Simulation summary

Calculations on Zr2CN (Pmma) with DFT-HSE06 yield a calculated band gap of 0.00 eV. Calculations on As1 I5 Pb4 (C2/m, no. 12) with DFT-HSE06 yield a calculated smallest direct gap of 1.274 eV. Calculations on Ba1 C1 N2 (R-3m, no. 166) (biaxial ε∥ = +1%, (0001) plane) with DFT-r2SCAN yield an energy relative to the unstrained cell of 0.684 meV/atom and a mean in-plane stress, positive in tension of 0.700 GPa. With rigid-ion Morse (force field), we obtain for Ruddlesden-Popper Ba2SnO4 (I4/mmm, no. 139) (under uniaxial strain of +1.5% in the [100] direction) an energy relative to the unstrained cell of 1.739 meV/atom and a uniaxial stress, positive in tension of 2.233 GPa. With DFT (LDA), we obtain for ZrScRh10 (C2/m) (-2.25% uniaxial strain along [100]) a volume of 14.0 Å³/atom. With DFT (LDA), we obtain for 2H-NbS2 (P63/mmc, no. 194) a lowest optical phonon at the zone centre (negative if imaginary) of 44.95 cm⁻¹. With DFT (LDA), we obtain for Ag2 Ba1 Te2 (P-3m1, no. 164) a calculated band gap of 0.67 eV. With r2SCAN+D3(BJ), we obtain for O6 Os1 Sr2 (P-3, no. 147) a formation energy of -2.14 eV/atom. Calculations on Ba1 Pd1 Zn2 (R-3m, no. 166) (biaxial ε∥ = +3.6%, (0001) plane) with HSE12s+SOC yield a volume of 26.2 Å³/atom. With DFT-r2SCAN, we obtain for Ge1 Si1 Sn1 (P3m1, no. 156) (biaxial ε∥ = -1%, (0001) plane) (remark: without LO-TO splitting) a highest zone-center phonon frequency of 458 cm-1. Calculations on Cu2 Se4 Si1 Sr1 (I-42m, no. 121) with BEEF-vdW yield a formation energy of -0.73 eV/atom. Calculations on Al4 Ga2 In1 P7 (Cm, no. 8) with DFT-HSE06 yield a calculated band gap of 2.03 eV. Calculations on Nb1 Ni1 P2 (P63/mmc, no. 194) with SevenNet-l3i5 (machine-learned potential) yield a lowest optical phonon at the zone centre (negative if imaginary) of 107.0 cm⁻¹. With r2SCAN+D3(BJ)-ATM, we obtain for Ti3 W1 (Immm, no. 71) a density of states within about 0.2 eV of the Fermi level of 1.258 states/eV per atom and a mean Fermi velocity of 2.775 10⁵ m/s. Calculations on ordered NbSe0.5S0.5 (Pmm2, no. 25) with PET-OMAD-S (machine-learned potential) yield a volume of 16.2 Å³/atom. With DFT-PBEsol, we obtain for Mg1 Se4 Sn2 Zn1 (P-42m, no. 111) a formation energy of -0.46 eV/atom. With rSCAN, we obtain for Al2 Mn1 (P4/mmm, no. 123) (same cell size and shape as MnGa2) a net magnetic moment of 0.61 μB/atom. Calculations on CdZn4Te5 (P3m1) with r2SCAN+rVV10 yield a formation energy of -0.51 eV/atom. Calculations on Hf1 Ni1 P1 (P-6m2, no. 187) with MS-B86bl yield a density of states within about 0.2 eV of the Fermi level of 0.534 states/eV per atom and a mean Fermi velocity of 4.365 10⁵ m/s. Calculations on GaOCl (Pmmn) with HSE06+D3(BJ) yield a calculated band gap of 5.44 eV. With TM, we obtain for Rb2AcYTe4 (P2/m) a volume of 39.5 Å³/atom. Calculations on Nb3 S5 Se1 (R3, no. 146) with rVV10 yield a density of states within about 0.2 eV of the Fermi level of 0.649 states/eV per atom. With r2SCAN+rVV10, we obtain for Bi2 Hf1 O6 Pb1 (R3, no. 146) a volume of 15.4 Å³/atom. With MACE-MPA-0 (machine-learned potential), we obtain for SrPbZnO2ICl (Cm) a shear modulus (Hill average) of 11.75 GPa, a Young's modulus (Hill average) of 30.39 GPa, a Poisson's ratio (Hill average) of 0.293, a longitudinal speed of sound in a polycrystal of 2.729 km/s, a transverse speed of sound in a polycrystal of 1.477 km/s and an elastic Debye temperature of 169.2 K.